Formula; Symmetry; Functional; Energy separation of the spin-split valence bands [meV]; Linear spin-splitting coefficient for holes [eV Å]; Conduction band spin-splitting energy [meV]; Conduction-band spin-splitting coefficient α [eV Å]
AcTiO3Cl; C2/m; r2SCAN + spin-orbit coupling; 0.00; 0.00; 0.00; 0.00